Computed values

## GaN, V_Ga–As_N complex, charge -2, spin 1/2, about Cs symmetry, nucleus: Ga with 4 N at 1.87 to 1.98 Å, 3.09 Å from the atom with the most spin, mean of 3 alike
r2SCAN on HSE06 geometries results
⁶⁹Ga nuclear quadrupole coupling eQV_zz/h: -23.8 MHz
local spin population from Voronoi analysis: -0.002 electrons